formula	space group	functional	result
La5Te5S2	C2/m	r2SCAN+rVV10	nearest neighbours (La–S) 2.82 Å; nearest neighbours (La–Te) 3.17 Å
Y2PtCuGa4	Amm2	r2SCAN	nearest neighbours (Ga–Ga) 2.53 Å; nearest neighbours (Cu–Ga) 2.58 Å; nearest neighbours (Pt–Ga) 2.63 Å; nearest neighbours (Y–Cu) 2.91 Å; nearest neighbours (Y–Pt) 2.91 Å
Au<sub>2</sub>SnSrZn	I-4m2	r2SCAN	nearest neighbours (Au–Sn) 2.72 Å; nearest neighbours (Au–Zn) 2.72 Å; nearest neighbours (Sr–Au) 3.42 Å
CoNbTe<sub>5</sub>	Cmcm	r2SCAN+rVV10	nearest neighbours (Co–Te) 2.51 Å; nearest neighbours (Nb–Te) 2.79 Å
C<sub>2</sub>ClN<sub>2</sub>NiRb	I4/mmm	r2SCAN	nearest neighbours (C–N) 1.16 Å; nearest neighbours (Ni–C) 1.82 Å; nearest neighbours (Ni–N) 2.00 Å; nearest neighbours (Ni–Cl) 2.47 Å; nearest neighbours (Rb–Cl) 3.54 Å
BaCa<sub>3</sub>Zn<sub>3</sub>	R-3m	r2SCAN	nearest neighbours (Zn–Zn) 2.67 Å; nearest neighbours (Ca–Zn) 3.16 Å; nearest neighbours (Ba–Zn) 3.52 Å
AsSb<sub>3</sub>Sn	Cc	r2SCAN+rVV10	nearest neighbours (Sb–As) 2.66 Å; nearest neighbours (Sn–As) 2.68 Å; nearest neighbours (Sn–Sb) 2.87 Å
AgBr<sub>6</sub>ErFr<sub>2</sub>	Fm-3m	r2SCAN+rVV10	nearest neighbours (Er–Br) 2.75 Å; nearest neighbours (Ag–Br) 2.83 Å; nearest neighbours (Fr–Br) 3.94 Å
B<sub>7</sub>CrY<sub>3</sub>	Cmcm	r2SCAN	nearest neighbours (B–B) 1.74 Å; nearest neighbours (Cr–B) 2.28 Å; nearest neighbours (Y–B) 2.63 Å
C13H13AgN4O3S	P-1, No. 2	r2SCAN+rVV10	nearest neighbours (C–H) 1.08 Å; nearest neighbours (C–N) 1.29 Å; nearest neighbours (C–C) 1.38 Å; nearest neighbours (O–S) 1.46 Å; nearest neighbours (Ag–N) 2.16 Å
BaIn<sub>2</sub>Mg<sub>3</sub>	P6<sub>3</sub>/mmc	r2SCAN	nearest neighbours (Mg–In) 2.91 Å; nearest neighbours (Mg–Mg) 3.12 Å; nearest neighbours (Ba–In) 3.63 Å
AuBaF<sub>4</sub>	I4/mcm	r2SCAN	nearest neighbours (Au–F) 2.11 Å; nearest neighbours (Ba–F) 2.67 Å
As<sub>2</sub>BaPd<sub>3</sub>	C2/m	r2SCAN	nearest neighbours (Pd–As) 2.46 Å; nearest neighbours (Ba–As) 3.36 Å
Hf2AlSi	Amm2	r2SCAN	nearest neighbours (Al–Si) 2.47 Å; nearest neighbours (Hf–Si) 2.76 Å
Ca<sub>2</sub>In<sub>6</sub>Rh	P-3m1	r2SCAN	nearest neighbours (Rh–In) 2.71 Å; nearest neighbours (Ca–In) 3.34 Å
Pt<sub>4</sub>Si<sub>4</sub>Ti<sub>3</sub>	Immm	r2SCAN	nearest neighbours (Pt–Si) 2.31 Å; nearest neighbours (Ti–Si) 2.70 Å
Ag<sub>2</sub>Cl<sub>9</sub>Cs<sub>3</sub>Pu	P-3m1	r2SCAN+rVV10	nearest neighbours (Ag–Cl) 2.58 Å; nearest neighbours (Pu–Cl) 2.62 Å; nearest neighbours (Cs–Cl) 3.52 Å
Pt<sub>2</sub>YZn<sub>3</sub>	Immm	r2SCAN	nearest neighbours (Zn–Zn) 2.45 Å; nearest neighbours (Pt–Zn) 2.52 Å; nearest neighbours (Y–Pt) 2.96 Å
C<sub>15</sub>H<sub>15</sub>CuN<sub>2</sub>O<sub>6</sub>P	P-1	r2SCAN+rVV10	nearest neighbours (H–O) 0.98 Å; nearest neighbours (H–C) 1.08 Å; nearest neighbours (C–O) 1.23 Å; nearest neighbours (N–C) 1.33 Å; nearest neighbours (C–C) 1.36 Å; nearest neighbours (P–O) 1.51 Å
La<sub>2</sub>Ni<sub>4</sub>Sn<sub>3</sub>Zn	P-4m2	r2SCAN	nearest neighbours (Ni–Sn) 2.52 Å; nearest neighbours (Ni–Zn) 2.52 Å; nearest neighbours (La–Ni) 3.30 Å
HfNiSb	P-6m2	r2SCAN	nearest neighbours (Ni–Sb) 2.39 Å; nearest neighbours (Hf–Ni) 3.02 Å
Cd2ZnTeO6	R3	r2SCAN	nearest neighbours (Te–O) 1.93 Å; nearest neighbours (Zn–O) 2.06 Å; nearest neighbours (Cd–O) 2.20 Å
MoNpO<sub>6</sub>Tl	P-31c	r2SCAN	nearest neighbours (Mo–O) 1.93 Å; nearest neighbours (Np–O) 2.14 Å; nearest neighbours (Tl–O) 2.84 Å
Ni2MnS6	C2/m	r2SCAN+rVV10	nearest neighbours (Ni–S) 2.23 Å; nearest neighbours (Mn–S) 2.32 Å